Simulation summary

Crystal, Symmetry, Case, measured, Theory, Result
Na3SbS4, I-43m, -, -, r2SCAN+rVV10, ρ 2.94 g cm⁻³; energy above the convex hull of competing phases -15 meV atom⁻¹; E_coh 3.25 eV per atom
MgPdBi, F-43m, -, -, r2SCAN meta-GGA, ρ 8.36 g cm⁻³; energy above the convex hull of competing phases -23 meV atom⁻¹; E_coh 3.20 eV per atom; Fermi-level density of states 0.37 per eV per atom
B2 ScAl, Pm-3m, -, -, DFT (PBEsol), ρ 3.19 g cm⁻³; Fermi-level density of states 0.38 per eV per atom
trigonal Li2ZrF6, -, -, -, r2SCAN meta-GGA, ρ 3.69 g cm⁻³; energy above the convex hull of competing phases -10 meV atom⁻¹; E_coh 5.26 eV per atom
Ba2Pb(PO4)2, "R-3m, #166", -, -, r2SCAN meta-GGA, ρ 5.98 g cm⁻³; energy above the convex hull of competing phases 11 meV atom⁻¹; E_coh 5.58 eV per atom
Ba3Sc2As2O5, C2/m, -, -, r2SCAN meta-GGA, ρ 5.20 g cm⁻³; E_coh 5.60 eV per atom; Fermi-level density of states 0.097 per eV per atom
Ba3PtN, "Cmcm, #63", -, -, r2SCAN meta-GGA, ρ 6.94 g cm⁻³; energy above the convex hull of competing phases 96 meV atom⁻¹; E_coh 3.93 eV per atom; Fermi-level density of states 0.33 per eV per atom
Sc2HfSe4, "Pm, #6", -, -, r2SCAN+rVV10, ρ 6.29 g cm⁻³; energy above the convex hull of competing phases 30 meV atom⁻¹; E_coh 5.48 eV per atom; Fermi-level density of states 0.30 per eV per atom
RbGeIBr2, "Amm2, #38", -, -, r2SCAN+rVV10, ρ 4.08 g cm⁻³; E_coh 2.92 eV per atom
WMoAs2Te2, "P63mc, #186", non-spin-polarized, -, r2SCAN+D4, ρ 8.47 g cm⁻³
Cd3TeO6, P21/c, -, -, r2SCAN meta-GGA, ρ 7.42 g cm⁻³; energy above the convex hull of competing phases 10 meV atom⁻¹; E_coh 3.56 eV per atom
LiBO2, R-3c, -, LiBO2 (P21/c): density 2.18 g/cm³, r2SCAN meta-GGA, ρ 2.28 g cm⁻³; E_coh 5.81 eV per atom